Calculated properties

We ran PW6B95-D3(BJ)//ωB97X-D3(BJ) (ωB97X-V for some structures) on the gas-phase oxidative addition Ru(PhEt) + Cl2 → Ru(PhEt)Cl2 (PhEt: ethylbenzene) (remark: the same calculation in ωB97M-V missed its lab check on transition metals' reaction enthalpies) and found that its reaction enthalpy at 298 K is -503.8 kJ/mol.

We ran PBE0-D3(BJ)//ωB97X-D3(BJ) on the gas-phase abstraction Cu(hfac)(vtms) + H → Cu(Si(CH2)(CH3)2(CHCH2))(hfac) + H2 (hfac: hexafluoroacetylacetonate, vtms: vinyltrimethylsilane, SiC5H12) (remark: the same calculation in ωB97M-V missed its lab check on transition metals' reaction enthalpies) and found that its reaction enthalpy at 298 K is -2.5 kJ/mol.

When the gas-phase ligand-exchange reaction Mo(CH3)F5 + Al(CH3)3 → Mo(CH3)2F4 + Al(CH3)2F is calculated with ωB97M-V//ωB97X-D3(BJ) (remark: not checked against measurements), the reaction enthalpy at 298 K is -109.8 kJ/mol, the Gibbs energy of reaction at 100 °C and 1 bar is -112.8 kJ/mol, the Gibbs energy of reaction at 200 °C and 1 bar is -113.9 kJ/mol, the Gibbs energy of reaction at 300 °C and 1 bar is -115.2 kJ/mol and the Gibbs energy of reaction at 400 °C and 1 bar is -116.5 kJ/mol.

When the protolytic elimination of HF from Ta(NH2)2F3 + NH3 to form Ta(NH2)3F2 in the gas phase is calculated with ωB97M-V//ωB97X-D3(BJ) (remark: this method missed its lab check on transition metals' reaction enthalpies), the reaction enthalpy at 298 K is 89.1 kJ/mol, the Gibbs energy of reaction at 100 °C and 1 bar is 92.1 kJ/mol, the Gibbs energy of reaction at 200 °C and 1 bar is 92.5 kJ/mol, the Gibbs energy of reaction at 300 °C and 1 bar is 92.6 kJ/mol and the Gibbs energy of reaction at 400 °C and 1 bar is 92.4 kJ/mol.

When gas-phase HCl activation by Ru(PF3)4 through oxidative addition to yield RuHCl(PF3)4 is calculated with r2SCAN-D4//ωB97X-D3(BJ) (remark: the same calculation in ωB97M-V missed its lab check on transition metals' reaction enthalpies), the reaction enthalpy at 298 K is -182.6 kJ/mol.

We ran r2SCAN-D4//ωB97X-D3(BJ) on the gas-phase silylation NbBr5 + Si2Cl6 → Nb(SiCl3)Br4 + SiBrCl3 (remark: not checked against measurements; an atom bridges the metal and another atom in the product) and found that its reaction enthalpy at 298 K is 24.4 kJ/mol.

We ran PBE0-D3(BJ)//ωB97X-D3(BJ) on the protolytic elimination of H2 from GeH3I + HI to form GeH2I2 in the gas phase and found that its reaction enthalpy at 298 K is -65.5 kJ/mol.

When the protolytic elimination of HCl from NbHCl4 + H2 to form NbH2Cl3 in the gas phase is calculated with ωB97M-V//ωB97X-D3(BJ) (remark: this method missed its lab check on transition metals' reaction enthalpies), the reaction enthalpy at 298 K is 110.4 kJ/mol, the Gibbs energy of reaction at 100 °C and 1 bar is 95.6 kJ/mol, the Gibbs energy of reaction at 200 °C and 1 bar is 92.0 kJ/mol, the Gibbs energy of reaction at 300 °C and 1 bar is 88.6 kJ/mol and the Gibbs energy of reaction at 400 °C and 1 bar is 85.3 kJ/mol.

We ran CCSD(T)//ωB97X-D3(BJ) on the gas-phase insertion AlH(CH3)2 + SiHCl → Al(SiH2Cl)(CH3)2 and found that its reaction enthalpy at 298 K is -187.0 kJ/mol.

When the protolytic elimination of CH3OH from Si(NH2)(OCH3)3 + NH3 to form Si(NH2)2(OCH3)2 in the gas phase is calculated with ωB97M-V//ωB97X-D3(BJ), the reaction enthalpy at 298 K is 44.0 kJ/mol, the Gibbs energy of reaction at 100 °C and 1 bar is 38.6 kJ/mol, the Gibbs energy of reaction at 200 °C and 1 bar is 36.2 kJ/mol, the Gibbs energy of reaction at 300 °C and 1 bar is 33.6 kJ/mol and the Gibbs energy of reaction at 400 °C and 1 bar is 30.8 kJ/mol.

We ran PW6B95-D3(BJ)//ωB97X-D3(BJ) on the gas-phase abstraction Ir(acac)(CO)2 + F → Ir(CH3C(O)CHC(CH2)O)(CO)2 + HF (acac: acetylacetonate) (remark: the same calculation in ωB97M-V missed its lab check on transition metals' reaction enthalpies) and found that its reaction enthalpy at 298 K is -171.9 kJ/mol.

When the gas-phase reaction CH2CCHCHCHCCH → CH2CCHCCCCH + H2 is calculated with r2SCAN+rVV10//PBE0-D3(BJ) (remark: not checked against measurements), the reaction enthalpy at 298 K is 178.7 kJ/mol.

We ran r2SCAN-D4//ωB97X-D3(BJ) on the gas-phase protolysis SiH(N(CH3)2)3 + HCOOH → SiH(N(CH3)2)2(OCHO) + HN(CH3)2 and found that its reaction enthalpy at 298 K is -42.4 kJ/mol.

We ran ωB97M-V//ωB97X-D3(BJ) on the gas-phase insertion Si(CH3)4 + GeH2 → CH3GeH2Si(CH3)2CH3 and found that its reaction enthalpy at 298 K is -142.5 kJ/mol, its Gibbs energy of reaction at 100 °C and 1 bar is -93.1 kJ/mol, its Gibbs energy of reaction at 200 °C and 1 bar is -79.1 kJ/mol, its Gibbs energy of reaction at 300 °C and 1 bar is -65.1 kJ/mol and its Gibbs energy of reaction at 400 °C and 1 bar is -51.2 kJ/mol.

We ran ωB97M-V//ωB97X-D3(BJ) on the protolytic elimination of HF from TaH2F3 + H2 to form TaH3F2 in the gas phase (remark: this method missed its lab check on transition metals' reaction enthalpies) and found that its reaction enthalpy at 298 K is 156.6 kJ/mol, its Gibbs energy of reaction at 100 °C and 1 bar is 147.6 kJ/mol, its Gibbs energy of reaction at 200 °C and 1 bar is 145.4 kJ/mol, its Gibbs energy of reaction at 300 °C and 1 bar is 143.2 kJ/mol and its Gibbs energy of reaction at 400 °C and 1 bar is 141.2 kJ/mol.

We ran PW6B95-D3(BJ)//ωB97X-D3(BJ) on the gas-phase insertion Sn(CH3)4 + SiF2 → Sn(SiF2CH3)(CH3)3 and found that its reaction enthalpy at 298 K is -174.7 kJ/mol.

We ran PW6B95-D3(BJ)//ωB97X-D3(BJ) on the protolytic elimination of HCl from Ti(NH2)3Cl + NH3 to form Ti(NH2)4 in the gas phase (remark: the same calculation in ωB97M-V missed its lab check on transition metals' reaction enthalpies) and found that its reaction enthalpy at 298 K is 104.6 kJ/mol.

When the gas-phase protolysis Ti(CH3O)2I2 + CH3OH → Ti(CH3O)3I + HI is calculated with ωB97M-V//ωB97X-D3(BJ) (remark: this method missed its lab check on transition metals' reaction enthalpies), the reaction enthalpy at 298 K is -2.0 kJ/mol, the Gibbs energy of reaction at 100 °C and 1 bar is 4.8 kJ/mol, the Gibbs energy of reaction at 200 °C and 1 bar is 6.9 kJ/mol, the Gibbs energy of reaction at 300 °C and 1 bar is 8.8 kJ/mol and the Gibbs energy of reaction at 400 °C and 1 bar is 10.7 kJ/mol.

When the protolytic elimination of HCl from Sc(NH2)Cl2 + NH3 to form Sc(NH2)2Cl in the gas phase is calculated with PW6B95-D3(BJ)//ωB97X-D3(BJ) (remark: the same calculation in ωB97M-V missed its lab check on transition metals' reaction enthalpies), the reaction enthalpy at 298 K is 109.6 kJ/mol.

When the gas-phase ligand-exchange reaction TaBr5 + TiCl4 → TaBr4Cl + TiBrCl3 is calculated with r2SCAN-D4//ωB97X-D3(BJ) (remark: not checked against measurements), the reaction enthalpy at 298 K is -4.4 kJ/mol.

We ran PBE0-D3(BJ)//ωB97X-D3(BJ) on the gas-phase protolysis SiH(N(CH3)2)3 + HBr → SiHBr(N(CH3)2)2 + HN(CH3)2 and found that its reaction enthalpy at 298 K is -41.6 kJ/mol.

When gas-phase HF activation by Rh(CH2CHCH2)(CO) through oxidative addition to yield RhH(CH2CHCH2)F(CO) is calculated with PW6B95-D3(BJ)//ωB97X-D3(BJ) (remark: the same calculation in ωB97M-V missed its lab check on transition metals' reaction enthalpies), the reaction enthalpy at 298 K is -6.1 kJ/mol.

We ran CCSD(T)//ωB97X-D3(BJ) on the gas-phase protolysis WCl6 + H2O2 → W(OOH)Cl5 + HCl (remark: the same calculation in ωB97M-V missed its lab check on transition metals' reaction enthalpies) and found that its reaction enthalpy at 298 K is -33.0 kJ/mol.

We ran CCSD(T)//ωB97X-D3(BJ) on the gas-phase oxidative addition RhCl(CO)2 + GeH4 → RhH(GeH3)Cl(CO)2 (remark: the same calculation in ωB97M-V missed its lab check on transition metals' reaction enthalpies) and found that its reaction enthalpy at 298 K is -84.8 kJ/mol.

We ran PW6B95-D3(BJ)//ωB97X-D3(BJ) on the protolysis reaction NbCl5(g) + CH3C(O)OH(g) → Nb(CH3C(O)O)Cl4(g) + HCl(g) (remark: the same calculation in ωB97M-V missed its lab check on transition metals' reaction enthalpies) and found that its reaction enthalpy at 298 K is -25.7 kJ/mol.

When the reaction of CuI with SiH2Cl2 to form Cu(SiHCl2) and HI in the gas phase is calculated with r2SCAN-D4//ωB97X-D3(BJ) (remark: not checked against measurements), the reaction enthalpy at 298 K is 86.3 kJ/mol.

We ran PBE0-D3(BJ)//ωB97X-D3(BJ) on the gas-phase abstraction Ru(C6H6)(chd) + Br → Ru(cyclo[CH2CHCHCHCHCH])(C6H6) + HBr (chd: 1,3-cyclohexadiene) (remark: the same calculation in ωB97M-V missed its lab check on transition metals' reaction enthalpies) and found that its reaction enthalpy at 298 K is -10.0 kJ/mol.

When the protolytic elimination of H2 from GeH3OCH3 + CH3OH to form GeH2(OCH3)2 in the gas phase is calculated with r2SCAN-D4//ωB97X-D3(BJ), the reaction enthalpy at 298 K is -41.9 kJ/mol.

We ran ωB97M-V//ωB97X-D3(BJ) on gas-phase Si2H6 activation by RuH2(PF3)3 through oxidative addition to yield RuH2(SiH3)2(PF3)3 (remark: this method missed its lab check on transition metals' reaction enthalpies; an atom bridges the metal and another atom in the product; the path may end in a higher isomer of the product) and found that its reaction enthalpy at 298 K is -155.2 kJ/mol, its Gibbs energy of reaction at 100 °C and 1 bar is -85.1 kJ/mol, its Gibbs energy of reaction at 200 °C and 1 bar is -65.9 kJ/mol, its Gibbs energy of reaction at 300 °C and 1 bar is -46.8 kJ/mol and its Gibbs energy of reaction at 400 °C and 1 bar is -27.7 kJ/mol.

We ran PBE0-D3(BJ)//ωB97X-D3(BJ) on the gas-phase ligand metathesis Ta(N(CH3)2)5 + Al(CH3)3 → Ta(N(CH3)2)4(CH3) + Al(N(CH3)2)(CH3)2 (remark: not checked against measurements) and found that its reaction enthalpy at 298 K is -5.7 kJ/mol.

We ran ωB97M-V//ωB97X-D3(BJ) on the gas-phase ligand-exchange reaction BBr3 + SiCl(CH3)3 → BBr2Cl + SiBr(CH3)3 (remark: not checked against measurements) and found that its reaction enthalpy at 298 K is -8.1 kJ/mol, its Gibbs energy of reaction at 100 °C and 1 bar is -11.4 kJ/mol, its Gibbs energy of reaction at 200 °C and 1 bar is -12.3 kJ/mol, its Gibbs energy of reaction at 300 °C and 1 bar is -13.2 kJ/mol and its Gibbs energy of reaction at 400 °C and 1 bar is -14.1 kJ/mol.

When the gas-phase reaction Mo(MeCp)(CO)(NO) + Si(OH)(OSiH3)3 → MoH(OSi(OSiH3)3)(MeCp)(CO)(NO) (second reactant: a molecular model of a lone silanol; surface modeled: silica) is calculated with r2SCAN-D4//ωB97X-D3(BJ) (remark: not checked against measurements; the path may end in a higher isomer of the product), the reaction enthalpy at 298 K is -130.7 kJ/mol.